Computed values

Si11C (space group Pmm2, No. 25), neutral silicon vacancy (site 7 of 7), supercell of 48 atoms by MS1 (remark: doubtful: the moment doesn't fit the electron count, so bands are partly filled on this k-mesh) => calculated ε(lowest unoccupied) − ε(highest occupied) 0.000 eV
ZnSrSbF (space group P4/nmm, No. 129), neutral zinc self-interstitial, supercell of 32 atoms by HSE12 => calculated ε(lowest unoccupied) − ε(highest occupied) 0.000 eV, largest on-site spin moment 0.000 μ_B
Sb6S2Te7 (space group P-1, No. 2), neutral sulfur self-interstitial, supercell of 30 atoms by rVV10 => calculated ε(lowest unoccupied) − ε(highest occupied) 0.089 eV
AlGa4InSb6 (space group Cm, No. 8), neutral antimony vacancy (site 4 of 4), supercell of 36 atoms by rev-vdW-DF2 => calculated ε(lowest unoccupied) − ε(highest occupied) 0.000 eV
GeSi11 (space group C222, No. 21), neutral silicon vacancy (site 3 of 5), supercell of 24 atoms by vdW-DF-cx => calculated ε(lowest unoccupied) − ε(highest occupied) 0.000 eV
Ga2SbBi (space group P-4m2), Ge substituting for Bi, 1 in 8 by mBEEF => calculated ε(lowest unoccupied) − ε(highest occupied) 0.000 eV
fergusonite-type VYO4, substitutional tantalum impurity at the yttrium site, substituted fraction x = 1/4 by HSE06 => calculated ε(lowest unoccupied) − ε(highest occupied) 2.089 eV, total magnetization of the cell 2 μ_B, largest on-site spin moment 0.937 μ_B
GaIrS (space group Pmn21, No. 31), neutral gallium vacancy, supercell of 24 atoms by GGA-PBEsol => calculated ε(lowest unoccupied) − ε(highest occupied) 0.000 eV
Ga3In3As4Sb2 (space group Pm, No. 6) by HSE06 => calculated ε(lowest unoccupied) − ε(highest occupied) 0.108 eV
Sn2GeSi9 (space group P1, No. 1), neutral tin self-interstitial, supercell of 24 atoms by r2SCAN-L => calculated ε(lowest unoccupied) − ε(highest occupied) 0.000 eV
In3Al3P2Sb4 (space group P1), neutral P vacancy (next to 2 Al and 2 In), 24-atom cell by HSE06 => calculated ε(lowest unoccupied) − ε(highest occupied) 0.000 eV
VSr3Si2O8 (space group P-3m1, No. 164), neutral antisite vanadium on the silicon sublattice, supercell of 42 atoms by HSE06 => calculated ε(lowest unoccupied) − ε(highest occupied) 1.801 eV, total magnetization of the cell 10 μ_B, largest on-site spin moment 2.587 μ_B
Han purple (CuBaSi2O6) (space group I4/mmm, No. 139) by HSE06 => calculated ε(lowest unoccupied) − ε(highest occupied) 3.726 eV, largest on-site spin moment 0.743 μ_B
KMnF3 (space group I4/mcm), Cr substituting for Mn, 1 in 8 by HSE06 => calculated ε(lowest unoccupied) − ε(highest occupied) 3.408 eV, total magnetization of the cell 1 μ_B, largest on-site spin moment 4.426 μ_B
In7GaTe2Se6 (space group P3m1), neutral In vacancy (site 6 of 7), 48-atom cell by HSE06+D3(BJ) => calculated ε(lowest unoccupied) − ε(highest occupied) 0.000 eV
rutile TiO2 (space group P42/mnm, No. 136), substitutional nickel impurity at the titanium site, substituted fraction x = 1/16 by HSE06 => calculated ε(lowest unoccupied) − ε(highest occupied) 1.880 eV
CuSr2Si2O7 (space group P-421m, No. 113), substitutional lithium impurity at the copper site, substituted fraction x = 1/4 by HSE06 => calculated ε(lowest unoccupied) − ε(highest occupied) 0.000 eV, total magnetization of the cell 4 μ_B, largest on-site spin moment 0.898 μ_B
M'-type TaYO4, substitutional gold impurity at the tantalum site, substituted fraction x = 1/4 by GGA-PBEsol => calculated ε(lowest unoccupied) − ε(highest occupied) 1.599 eV
CuSbTe (space group Pnma, No. 62) by r²SCAN => calculated ε(lowest unoccupied) − ε(highest occupied) 0.000 eV
wolframite-type TaScO4, substitutional platinum impurity at the scandium site, Pt doping level: 12.5% by GGA-PBEsol => calculated ε(lowest unoccupied) − ε(highest occupied) 0.507 eV
Sn3Ti2S6Se4 (space group P3m1, No. 156), substitutional bismuth impurity at the selenium site (site 1 of 4), substituted fraction x = 1/12 by HSE06+D3(BJ) => calculated ε(lowest unoccupied) − ε(highest occupied) 0.000 eV
half-Heusler TiPtGe (space group F-43m), Te substituting for Ge, 25% Te by HSE06 => calculated ε(lowest unoccupied) − ε(highest occupied) 0.000 eV, total magnetization of the cell 1.994 μ_B, largest on-site spin moment 0.650 μ_B
Cu2ZnSnS4 (space group Pmn21), Cl substituting for S (site 3 of 3), 1 in 16 by B3LYP => calculated ε(lowest unoccupied) − ε(highest occupied) 0.932 eV, total magnetization of the cell 1 μ_B, largest on-site spin moment 0.180 μ_B
CuGe2P3 (space group Cc, No. 9), neutral phosphorus vacancy (site 3 of 3), supercell of 36 atoms by GGA-PBEsol => calculated ε(lowest unoccupied) − ε(highest occupied) 0.000 eV